Computed values

PBE predicts that the (11-20) face of rhombohedral cadmium mercury zinc telluride (Cd3HgZnTe5) [R3m] (6.9 Å slab) has a mean nearest-neighbour distance of 2.768 Å, a film thickness (nucleus to nucleus) of 5.116 Å and a shortest interatomic contact of 2.620 Å.